Calculated properties

PBEsol on HSE06 geometries run on monoclinic ZrO2 (P21/c, no. 14), substitutional N on the O site neighboring substitutional Y on the Zr site, charge +1, spin 1/2, on the O site with 3 Zr at a mean 2.09 Å, about C1 symmetry, nucleus: Zr with 6 O at 2.07 to 2.28 Å and 1 N at 2.28 Å, 2.28 Å from the atom with the most spin (remark: the isotropic part lacks core polarization) finished: ⁹¹Zr dipolar hyperfine term T (A∥ = a_iso + 2T) = 0.50 MHz
optB88-vdW//rev-vdW-DF2 run on H adatom on Si-terminated RhSi(011) (MnP type, b < a < c setting) with 18.9 F nm⁻² preadsorbed, slab area 1.58 × 10⁻¹⁴ cm² per cell (remark: the same calculation in rev-vdW-DF2 missed its lab check on clean surfaces; the surface itself rearranges; the layer rearranges into a lower form than its reference; an adsorbed state may be short-lived; may include a further rebuilding of the surface) finished: E_form (ref. H2(g)) = 2.52 eV, change in adsorption energy relative to the clean surface (positive = weaker binding) = 2.83 eV
HSE06 on r2SCAN geometries run on amorphous 4:1:1 indium-gallium-zinc oxide, O atom (bonded to 3 In; 1.81 Å from the defect) at interstitial H (charge -1; as a hydroxyl; nearest metals In at 2.5 Å, In at 2.7 Å, In at 2.8 Å, In at 3.2 Å and In at 3.3 Å) (remark: such values missed their lab check; a learned potential made the glass; metals trap two of the electrons, and in HSE06 such forms are almost never as stable as charge +1; includes a lasting rearrangement of the glass) finished: oxygen-17 quadrupolar coupling C_Q = 4.36 MHz
DFT-HSE06 run on wurtzite ZnO, substitutional Ag on the Zn site neighboring substitutional Na on the Zn site, charge 0, spin 1, about Cs symmetry, nucleus: Zn with 4 O at 1.95 to 1.96 Å, 3.35 Å from the atom with the most spin, mean of 2 alike finished: net spin within the atom's Voronoi cell = 0.005 electrons, s-projected spin magnetization within the atom's PAW sphere = -0.003 electrons, local p-channel spin population (PAW-sphere projection) = -0.002 electrons, atomic d spin population ρ_d (PAW sphere) = 0.010 electrons
ωB97M(2) with measured sublimation enthalpies and rev-vdW-DF2's formation energy of the solid run on reaction 2 NiCp2(g) + 3/2 [AlCl3]2(g) + 13/2 H2(g) → Ni2Al3(s) + 4 CpH(g) + 9 HCl(g) (remark: the same calculation in ωB97M-V missed its lab check) finished: reaction enthalpy at 298 K = 8.56 eV
r2SCAN+rVV10 run on ordered GeSe0.25S0.75 (P-1, no. 2), substitutional Cd on the Ge site, atomically ordered alloy, substitution at the 2i Wyckoff site, 3 neighbouring S atoms, average site–S distance 2.44 Å (remark: this charge state isn't settled) finished: cadmium Bader net charge at a total defect charge of -2 = 0.56 e
harmonic transition-state theory on RPBE//rev-vdW-DF2 run on step in which adsorbed Rh(CH2CHCH2)(CO)2 and adsorbed O react to give adsorbed Rh(CH2CHCH)(CO)2 and adsorbed OH on Rh(111) (remark: a ligand is bound by another atom than usual) finished: common logarithm of the rate constant of the back reaction in s⁻¹ per site, at 300 °C and unit coverages = 3.2
DFT-r2SCAN run on amorphous 2:1:3 indium-gallium-zinc oxide, O atom (neighbours Ga at 1.95 Å (which has 5 O), Zn at 2.11 Å (3 O), In at 2.34 Å (5 O), In at 2.36 Å (6 O), In at 2.46 Å (5 O); 2.1 Å from the defect) at an O vacancy (charge 0; the missing O was bonded to 2 In and 1 Zn; nearest metals Zn at 1.3 Å, In at 2.1 Å, In at 2.2 Å, Ga at 2.9 Å and Ga at 3.0 Å) (remark: such values missed their lab check; a learned potential made the glass; the sign means little, as η is near 1) finished: oxygen-17 quadrupolar coupling C_Q = -2.16 MHz, quadrupolar asymmetry = 0.93